First-principles data

When the MgCdHgTe3(010) surface [Imm2, #44] (4.6-Å-thick slab) is calculated with r2SCAN, the surface energy is 0.23 J m-2.
We ran CHGNet 0.3.0 (machine-learned potential) on the CsCl-type CoTi(110) surface (8.4-Å-thick slab) and found that its surface energy is 1.12 J m-2.
We ran SevenNet-0 (machine-learned potential) on the Sc2InN3(10-10) surface [P-3m1, #164] (5.6-Å-thick slab) and found that its surface energy is 2.13 J m-2.
We ran PET-OMAD-S (machine-learned potential) on the zinc-blende GaBi(110) surface (13.4-Å-thick slab) and found that its surface energy is 0.35 J m-2.
When the Mo2Re(001) surface [Fmmm, #69] (19.9-Å-thick slab) is calculated with revPBE (remark: doubtful: it includes the strain energy of another functional's geometry), the surface energy is 2.79 J m-2.
We ran SevenNet-l3i5 (machine-learned potential) on the ZrPtSi(010) surface [Pnma, #62] (7.8-Å-thick slab) and found that its surface energy is 1.77 J m-2.
When the TiTaCN(11-20) surface [R3m, #160] (7.7-Å-thick slab) is calculated with PET-MAD-S 1.6 (machine-learned potential), the surface energy is 3.36 J m-2.
We ran PW91 on the In3PAsSb(010) surface [Cm, #8] (4.4-Å-thick slab) (remark: doubtful: it includes the strain energy of another functional's geometry) and found that its surface energy is 0.35 J m-2.
When a (001)-oriented surface of stishovite (SiO2) [P42/mnm, #136] (8.0-Å-thick slab) is calculated with BKS (force field), the surface energy is 4.22 J m-2. Measurements on SiO2 (amorphous) find a mean surface energy of 0.27 J/m² (surface enthalpy).
We ran PBEsol on the (001) surface of PdSb2 [Pa-3] (12.9 Å film) and found that its surface energy is 0.72 J m-2.
We ran PBEsol on the TiP(11-20) surface [P63/mmc, #194] (5.2-Å-thick slab) and found that its surface energy is 1.96 J m-2.
When the ordered In0.6Ga0.4As0.6Sb0.4(11-20) surface [R3m, #160] (4.3-Å-thick slab) is calculated with PET-OMat-S+D3(BJ) (machine-learned potential), the surface energy is 0.52 J m-2.